Simulation summary

amorphous Si3N4 with 4.3 NH2 and 4.3 NH per nm², tricarbonyl(cycloheptatriene)molybdenum adsorbed on a full inhibitor layer of acetylacetone (enol) (bound by Hacac + NH2* → C5H7O2* + NH3; 3.4 per nm²), less one molecule per cell,, 1.16 nm² cell
functional: r²SCAN+rVV10
remark: one patch of a glass that a learned potential made; the slab has a lower form
shortest distance from the molecule's O to the surface's H: 2.41 Å
height of the precursor's Mo above the undisturbed layer's top heavy atom: 0.8 Å
net Bader charge of the adsorbed molecule: -0.03 e